First-principles data

transition-state theory on ωB97M(2)//PBE0-D3(BJ) run on gas-phase reaction Sn(OEt)4 → SnH(OEt)3 + MeCHO (remark: not checked against measurements) finished: log10 of the high-pressure rate constant in s⁻¹ (200 °C) = -8.6, log10 of the high-pressure rate constant in s⁻¹ (300 °C) = -4.7, log10 of the high-pressure rate constant in s⁻¹ (400 °C) = -2.0
RPBE//r2SCAN+rVV10 run on F-covered Re(0001) (3.8 F atoms per nm² on the terrace), etch step *ReF2 + *F → ReF3(g) (the Re is an adatom, and takes F from the terrace), 1.05 nm² cell (remark: not checked against measurements; a structure isn't fully relaxed) finished: reaction energy (to the adsorbed products, before desorption) = -0.02 eV
r2SCAN-D4//ωB97X-D3(BJ) run on gaseous MgH(OEt), name: ethoxohydridomagnesium (remark: not checked against measurements) finished: vertical ionization energy = 9.06 eV, adiabatic ionization energy = 8.73 eV, adiabatic electron affinity = 0.39 eV, anion vertical detachment energy = 0.93 eV
r2SCAN ΔSCF on r2SCAN+rVV10 geometries run on a-SiO₂ (4.1 OH/nm²), O atom (in a molecule with no bond to the surface; bonded to C and Si) of intact adsorbed SiPh(OMe)3, coverage 0.69 per nm² (remark: its lab check passed, but had no case like this; one small patch, and a learned potential made the glass; the surface is metastable, as it has a lower form) finished: core-level O 1s binding energy (from the vacuum level of the adsorbate-free surface, calibrated to one measured line) = 538.00 eV, core-level O 1s binding-energy shift (relative to the substrate's own line) = -0.21 eV, initial-state part of the O 1s shift (relative to the substrate's own line) = -0.34 eV, final-state (screening) part of the O 1s shift (relative to the substrate's own line) = 0.13 eV
r2SCAN-D4//ωB97X-D3(BJ) run on electron-attachment-induced NH₂ loss from gas-phase ZnF(NH₂) giving ZnF⁻ (remark: not checked against measurements) finished: thermochemical threshold energy at 0 K = 1.47 eV
r2SCAN run on amorphous In-Ga-Zn oxide (In:Ga:Zn = 4:2:3), O atom (bonded to 1 Ga and 3 Zn; 3.76 Å from the defect) at interstitial H (charge +1; as a hydroxyl; nearest metals Zn at 2.3 Å, Zn at 2.4 Å, Zn at 2.8 Å, In at 2.9 Å and Zn at 2.9 Å) (remark: such values missed their lab check; a learned potential made the glass) finished: quadrupole coupling C_Q of ¹⁷O = 3.94 MHz, field-gradient asymmetry η = 0.49
r2SCAN+rVV10 run on CdF2(111), reaction Cd* + 2 F* + 2 Al(CH3)3(g) → Cd vacancy + Cd(CH3)2(g) + 2 AlF(CH3)2(g) at a top Cd atom (originally bonded to 7 F), 1.50 nm² cell (remark: this method missed its lab check on which materials etch) finished: overall reaction energy per atom removed = 1.94 eV
LAK on r2SCAN geometries run on a-In–Ga–Zn–O with cation ratio In:Ga:Zn = 10:1:1, O atom (bonded to 3 In; 2.97 Å from the defect) at an O vacancy holding one H (charge +1; as H on metal; the missing O was bonded to 4 In; nearest metals In at 2.2 Å, In at 2.2 Å, In at 2.5 Å, In at 3.1 Å and Zn at 3.4 Å) (remark: such values missed their lab check; a learned potential made the glass) finished: quadrupole coupling C_Q of ¹⁷O = 4.46 MHz